First-principles data

| Compound | Case | Functional | Remark | Shortest N-Ga bond length between adsorbate and surface [Å] | Maximum adsorption-induced F–N bond length change [Å] |
|---|---|---|---|---|---|
| NF3 adsorbed on the clean GaN(10-10) surface | non-dissociative adsorption, θ = 1.01 nm⁻² | r²SCAN+rVV10 | at best metastable, as a reacted form is lower in r2SCAN+rVV10 | 2.44 | -0.016 |